Calculations on the N_O–H_i center in rutile GeO2 (charge +1, spin 1/2, about Cs symmetry, nucleus: Ge with 5 O at 1.82 to 2.05 Å and 1 N at 1.90 Å, 1.9 Å from the atom with the most spin, mean of 2 alike) with r2SCAN on HSE06 geometries yield a ⁷³Ge quadrupolar coupling constant of 39.3 MHz and a Voronoi atomic spin population ρ of -0.009 electrons.

With r2SCAN on r2SCAN+rVV10 geometries, we obtain for the adsorbed product of the step O-AlMe(OiPr)* + O3 → O-AlMe(OCMe2-OOOH)* (earlier: AlMe2(OiPr) monomer binds at O-H and loses Me as CH4) on (101) face of alpha-cristobalite SiO2 carrying 4.9 hydroxyls per square nanometre as single silanols (coverage 0.61 per nm²) (remark: the product may have lower forms) a ΔE_vac (adsorbate-covered minus adsorbate-free surface) of -0.08 eV.

With rev-vdW-DF2, we obtain for the reaction CN* → C* + N* on Rh(111) precovered with 6.0 N per nm² (1.01 nm² cell) (remark: not checked against measurements; the layer rearranges into a lower form than its reference; the layer has a lower arrangement that the search missed) a ΔE_rxn (species adsorbed separately) of 0.62 eV.

Calculations on ethylenediamine-promoted Ge–Si bond hydrolysis of the SiGe cluster model GeH2(SiH3)-SiH3 in water (3 further explicit waters, etchant at 1 mol/L, direct path with no adduct) with LC-ωPBE-D3(BJ)/SMD//B3LYP-D4 (remark: this method missed its lab check) yield a G_rel of the reactant complex (RC) at 25 °C, with the infinitely separated reactants set to zero of 19.3 kJ mol⁻¹, a ΔG(INT) relative to isolated reactants (bond cleaved, new group on central atom, T = 25 °C) of 138.9 kJ mol⁻¹, a TS2 free energy referenced to the free reactants (H-transfer step, T = 25 °C) of 141.3 kJ mol⁻¹ and a G(product complex) − G(separated reactants) at 25 °C of 38.2 kJ mol⁻¹.

With HSE06-D3(BJ)//r2SCAN+rVV10, we obtain for gaseous AlF2I (remark: only r2SCAN+rVV10 has a lab check's verdict) an E_dim per dimer (negative = bound) of -1.97 eV.

Calculations on the aqueous cleavage of the Si-Cl bond of SiCl(OH)2-Cl by HF2⁻ (3 further explicit waters, etchant at 1 mol/L, associative path) with ωB97M-V/SMD//B3LYP-D4 (remark: this method missed its lab check) yield a ΔG‡(25 °C, largest rise from reactants or any earlier minimum) of 31.5 kJ mol⁻¹, a log10 of the Eyring rate constant per bond (s⁻¹) at 25 °C and 1 M etchant of 7.3 and a log_10 of the per-bond second-order Eyring rate constant (M⁻¹ s⁻¹) at 25 °C in the dilute limit of 7.3.

With PBEsol on HSE06 geometries, we obtain for the V_Si–H_i center in 3C-SiC (3C polytype, charge 0, spin 3/2, about C3v symmetry, nucleus: Si with 4 C at 1.85 to 1.89 Å, 1.85 Å from the atom with the most spin, mean of 6 alike) (remark: a state with opposed spins is lower; not HSE06's ground state; the isotropic part lacks core polarization) an A_iso(²⁹Si) of 8.19 MHz and a ²⁹Si dipolar hyperfine coupling T (A∥ = a_iso + 2T) of 0.09 MHz.

Calculations on Ru diffusing interstitially in tetragonal Nb4N3 (niobium nitride) [No. 139] with optB86b-vdW on r2SCAN geometries (remark: not checked against measurements) yield a migration energy for three-dimensional diffusion of 3.53 eV and a formation energy of the highest transition state for Ru migration, referenced to bulk Ru of 8.62 eV.

With LAK on r2SCAN geometries, we obtain for an O atom (bonded to 3 Ga at 1.85 to 2.16 Å) in Ga2O3 (amorphous) (defect-free, quenched sample 1) (remark: such values missed their lab check; a learned potential made the glass) an oxygen-17 quadrupolar coupling C_Q of -4.53 MHz.

Calculations on a surface Ti atom (bonded to 8 Si, and to O of the adsorbate; level with the adsorbate-free surface's top heavy atom) beside intact adsorbed H2O2 on bare (001) surface of C54-TiSi2 (coverage 0.64 per nm²) with PBEsol ΔSCF on r2SCAN+rVV10 geometries (remark: its lab check passed, but had no case like this; the thin slab distorts; the surface is metastable, as it has a lower form; its calibration, in a metal, may not carry over; at best metastable, as a reacted form is lower) yield a Ti 2p3/2 core-level binding energy (CLBE, Fermi-level reference, aligned to one measured peak) of 453.93 eV.

Calculations on a Cu_i center in zinc-blende BP [No. 216] (charge +1, no free-carrier scattering, 1e20 defects/cm³) with r2SCAN + T-matrix and Boltzmann transport (remark: this method missed its lab check on dopants that give free carriers) yield an average inverse relaxation time for phonon-defect scattering at 1.5 THz (force-constant change ΔK only) of 0.038 ns⁻¹, an average inverse relaxation time for phonon-defect scattering at 2 THz (force-constant change ΔK only) of 0.12 ns⁻¹, an average inverse relaxation time for phonon-defect scattering at 3 THz (force-constant change ΔK only) of 0.70 ns⁻¹, an average inverse relaxation time for phonon-defect scattering at 4 THz (force-constant change ΔK only) of 2.6 ns⁻¹, an average inverse relaxation time for phonon-defect scattering at 6 THz (force-constant change ΔK only) of 22 ns⁻¹ and an average inverse relaxation time for phonon-defect scattering at 8 THz (force-constant change ΔK only) of 48 ns⁻¹.

Calculations on gaseous MgH(NEtMe) (name: (ethylmethylamido)hydridomagnesium) with ωB97M-V//ωB97X-D3(BJ) (remark: not checked against measurements) yield a vertical ionization energy of 7.44 eV, an ionization energy (adiabatic) of 7.16 eV, an EA_adiab of 0.06 eV and a vertical photodetachment energy of the anion of 0.72 eV.

Calculations on Cl atom transfer from adsorbed TaCl4 to the Si-terminated TaSi2(10-12) surface, leaving TaCl3* with optB88-vdW//rev-vdW-DF2 (remark: this method puts whole depositions too far uphill; the surface itself rearranges) yield a ΔE_rxn (species adsorbed separately) of -0.76 eV.

Calculations on gaseous pyrazine⁺ (doublet, cation of: pyrazine) with ωB97X-D3(BJ) yield a r(C–H) of 1.087 Å, a carbon–carbon bond length of 1.430 Å and a r(C–N) of 1.299 Å.

Calculations on interstitial Cu in amorphous Ta50C25N25 (relaxed from the largest voids, mean over sites) with r²SCAN (remark: this method missed its lab check; a learned potential made the glass; single hops understate the barrier to diffusion) yield an Em of the easiest single hop of 1.47 eV and a solution energy at the transition state of the lowest-barrier hop (bulk Cu reference) of 2.17 eV.

Calculations on a Si dangling bond (backed by two C and one N) near the interface of nitrided SiO2 on 4H-SiC(11-20) (0.7 Å into the 4H-SiC from interface 1) with HSE06 (remark: one site in one model) yield a total spin magnetisation in charge state +1 of 0.00 Bohr magnetons, a shortest bond length of the Si atom, to N, charge state +1 of 1.694 Å and an intrinsic atomic orbital (IAO) partial charge of Si in charge state +1 of 1.30 e.

With PBEsol (partly with r2SCAN force constants) + T-matrix and Boltzmann transport, we obtain for a vanadium atom occupying a Hf lattice site in monoclinic HfO2 (charge +1, no free-carrier scattering, averaged over directions) (remark: the same calculation in r2SCAN missed its lab check on dopants that give free carriers; the defect's scattering is probably a little low; the host's anharmonic force constants fit less well than usual) a defect concentration at which κ_latt(300 K) is 10% below its defect-free value of 6.4e+19 per cm³ and a defect concentration at which κ_latt(300 K) is 50% below its defect-free value of 9.9e+20 per cm³.

With optB88-vdW//r2SCAN+rVV10, we obtain for the reaction [C5H7O2]* + HfCl4 → Cl* + [C5H7O2]HfCl3* at a full inhibitor layer of acetylacetone (enol) (bound by Hacac → C5H7O2* + ½ H2; 2.7 per nm²), less one molecule per cell, on clean (0001) facet of Co (1.47 nm² cell) (remark: not checked against measurements; a higher saddle may lie on the way; from a constrained structure, not a true saddle) a transition-state energy relative to the separated reactants of -2.21 eV and a barrier height measured from the adsorbed state of -0.18 eV.

With PBEsol on r2SCAN geometries, we obtain for vacancy-mediated migration of Cu in cubic ZrC (zirconium carbide) [No. 225] (on Zr's site, paired with a vacancy of Zr) (remark: not checked against measurements; a lower path may be missing; activation energies built on it missed their lab check) a migration energy for three-dimensional diffusion of 4.65 eV and a maximum saddle-point energy of the dopant-moving jumps, with the lowest dopant–vacancy pair as zero of 2.43 eV.

Calculations on tetragonal (P4mm) PbTiO3(001) sandwiched between short-circuited V(001) electrodes (16 cation planes thick, ending in TiO2 below and PbO above, bcc V strained to fit the film, abrupt single-domain model, polarized away from the top interface, planes counted from the interface that the polarization points away from) with r2SCAN+rVV10 (remark: not checked against measurements; the electrode is strained by up to 7.9%) yield a DOS at the Fermi level in cation layer 7 of 0.0024 per eV per cation, a DOS at the Fermi level in cation layer 8 of 0.22 per eV per cation, a DOS at the Fermi level in cation layer 9 of 0.0034 per eV per cation, a DOS at the Fermi level in cation layer 10 of 0.33 per eV per cation, a DOS at the Fermi level in cation layer 11 of 0.0050 per eV per cation and a DOS at the Fermi level in cation layer 12 of 0.52 per eV per cation.

With transition-state theory on PBEsol, we obtain for a single Cu adatom at a close-packed step on Cu(100) with 50% Ti in the edge row, at every other site (remark: the same calculation in r2SCAN+rVV10 missed its lab check on barriers; the added element's arrangement is assumed) a rate constant k(25 °C) per path for hops along the step's lower edge of 210000 s⁻¹, a rate constant k(100 °C) per path for hops along the step's lower edge of 6e+06 s⁻¹, a rate constant k(250 °C) per path for hops along the step's lower edge of 2.7e+08 s⁻¹ and a rate constant k(400 °C) per path for hops along the step's lower edge of 2.3e+09 s⁻¹.

With ωB97X-D3(BJ), we obtain for the gas-phase abstraction Ir(acac)(CO)2 + CH3 → Ir(CH3C(O)CHC(CH2)O)(CO)2 + CH4 (acac: acetylacetonate) a Hirshfeld charge of Ir in the first product of 0.09 e, a distance between the newly bonded C and H atoms in the second product of 1.10 Å, a Mayer bond order of the new C-H bond in the second product of 1.00 and a Hirshfeld (stockholder) charge on the second product's C atom of -0.17 e.

Calculations on gas-phase ligand exchange between Si(CH3)3(N(CH3)2) and Si2H6 to give SiH(CH3)2(N(CH3)2) and CH3SiH2SiH3 with ωB97M-V//ωB97X-D3(BJ) (remark: not checked against measurements) yield a ΔH of reaction at 298 K of 8.7 kJ mol⁻¹, a Gibbs free energy change for the reaction at 100 °C and 1 bar of 0.4 kJ mol⁻¹, a Gibbs free energy change for the reaction at 200 °C and 1 bar of -1.6 kJ mol⁻¹, a Gibbs free energy change for the reaction at 300 °C and 1 bar of -3.5 kJ mol⁻¹ and a Gibbs free energy change for the reaction at 400 °C and 1 bar of -5.4 kJ mol⁻¹.

Calculations on a surface W atom (bonded to 10 W, and to Al of the adsorbate; level with the adsorbate-free surface's top heavy atom; one of 2 alike) beside reacted AlMe2Cl (split into C2H6Al (on W) and Cl (on W)) on uncovered (110) face of tungsten (coverage 0.88 per nm²) with RPBE ΔSCF on r2SCAN+rVV10 geometries (remark: its lab check passed, but had no case like this; other products may be lower) yield a W 4f7/2 core-level binding energy (CLBE, Fermi-level reference, aligned to one measured peak) of 31.04 eV and a W 4f7/2 chemical shift referenced to the substrate's own W 4f7/2 line of -0.35 eV.

Calculations on an O atom (bonded to 3 In; 3.47 Å from the defect) at interstitial H (charge -1; as H on metal; nearest metals In at 1.9 Å, In at 1.9 Å, In at 3.0 Å, In at 3.1 Å and In at 3.4 Å) in non-crystalline In-Zn oxide of metal composition In:Zn = 2:1 with HSE06 on r2SCAN geometries (remark: such values missed their lab check; a learned potential made the glass; the structure isn't a minimum in HSE06; usually not the lowest form at this charge) yield an oxygen-17 quadrupolar coupling C_Q of 5.74 MHz.

Calculations on the exit-channel complex of the gas-phase TiCl4 + CH3 → TiCl3 + CH3Cl abstraction (doublet) with ωB97X-D3(BJ) yield a Ti-Cl bond length (bond that breaks during the reaction) of 2.45 Å, a bond order (Mayer) of the Ti–Cl bond broken on going from reactants to products of 0.46, a r(C–Cl) for the bond made in the reaction of 1.79 Å and a C-Cl Mayer bond order (bond formed by the reaction) of 0.89.

With HSE06 on r2SCAN geometries, we obtain for a Zn atom (bonded to 4 O at 1.92 to 2.05 Å) in amorphous mixed oxide of indium, gallium and zinc in the atomic proportions 2:1:2 (defect-free, quenched sample 4) (remark: such values missed their lab check; a learned potential made the glass) a ⁶⁷Zn quadrupole coupling constant (C_Q) of -14.5 MHz.

Calculations on electron-impact ion-pair formation from gas-phase HNiPr2 giving rearranged (CH3)2CHNHCH(CH2)CH3⁺ and H⁻ (parent molecule: diisopropylamine) with CCSD(T)//ωB97X-D3(BJ) (remark: not checked against measurements) yield a thermochemical threshold at 0 K of 7.94 eV.

Calculations on the formation of LiBr⁺, LiBr and 2 outgoing electrons by electron impact on gas-phase [LiBr]2 with CCSD(T)//ωB97X-D3(BJ) (remark: not checked against measurements) yield a thermochemical threshold at 0 K of 11.04 eV.

With r²SCAN, we obtain for an In atom (bonded to 5 O; 3.97 Å from the defect) at interstitial H (charge -1; as H on metal; nearest metals Zn at 1.6 Å, In at 2.1 Å, Ga at 2.3 Å, Ga at 2.9 Å and Ga at 3.0 Å) in amorphous InGaZnO4 cooled from the melt at 270 K/ps (remark: such values missed their lab check, which had only other elements; a learned potential made the glass; usually not the lowest form at this charge) a ¹¹⁵In nuclear quadrupole coupling constant (C_Q) of 344 MHz and a η (EFG) of 0.84.

Calculations on the decomposition of MoI4(g) into Mo(s) and 2 I2(g) with CCSD(T) with measured sublimation enthalpies yield a ΔH_298K for the reaction of 0.47 eV.

With DD-RSH-CAM, we obtain for a H_i center in trigonal LiNbO3 (remark: a lower state may be missing; the carriers may be the host's own; a charge may not be stable; not checked against measurements) a (0/1-) defect level above the top of the valence band of 5.75 eV and a (0/1-) defect level below the bottom of the conduction band of 0.55 eV.